DFT results

When C14H20N4S (P21, no. 4) is calculated with r²SCAN+rVV10 shifted to the HSE06 gap, the refractive index n (λ → ∞) is 1.88, the ε∞ is 3.53, the real part of the complex refractive index at 589 nm is 2.04, the long-wavelength refractive-index anisotropy is 0.106, the birefringence Δn at 589 nm is 0.245 and the Abbe value is 4.4. When Al4LiPd2 (R-3m, no. 166) is calculated with DFT (r2SCAN), the luminous transmittance T_lum for a 10 nm thin film is 70 %, the hyperbolic window width is 0.00 eV and the interband ε2 averaged over 800–2500 nm is 12. When In3MnPd4 (P4/mmm, no. 123) is calculated with DFT (r2SCAN), the reflectivity (450 nm) is 46 %, the reflectivity (550 nm) is 42 %, the reflectivity (633 nm) is 47 % and the reflectivity (650 nm) is 51 %. When RbTbCdBr6 (P-31c) is calculated with r²SCAN+rVV10, the dNN(Cd–Br) is 2.78 angstrom, the dNN(Tb–Br) is 2.81 angstrom and the dNN(Rb–Br) is 3.37 angstrom. We ran r²SCAN+rVV10 shifted to the HSE06 gap on C10H9NO3 (P-1, no. 2) and found that its RI at 589 nm (30° from the c axis) is 1.55, its n (λ = 589 nm, E at 25° to b) is 1.87 and its refractive index for 589 nm light polarised at an angle of 27° to the a-axis is 1.91. When LiOH·H2O (C2/m) is measured, the density is 1.51 g/cm³ (monoclinic). When LiOH·H2O (C2/m, no. 12) is calculated with r²SCAN+rVV10, the modulus of rigidity (G) is 17.4 GPa, the E-modulus is 45.3 GPa, the Poisson's ratio is 0.31, the density is 1.59 g cm⁻³, the inverse volume compressibility is 36.3 GPa and the universal elastic anisotropy (AU) is 0.99. Experimentally, Sm(NO3)3·6H2O (P-1) has a refractive index of 1.55 (at 589 nm). We ran r²SCAN+rVV10 shifted to the HSE06 gap on Sm(NO3)3·6H2O (P-1, no. 2) and found that its refractive index n (λ → ∞) is 1.58, its ε∞ is 2.48, its real part of the complex refractive index at 589 nm is 1.59, its long-wavelength refractive-index anisotropy is 0.123, its birefringence Δn at 589 nm is 0.130 and its Abbe value is 48. We ran DFT (r2SCAN) on KLiMoO4·H2O (Pbca, no. 61) and found that its splitting of the top two valence bands is 0.00 eV.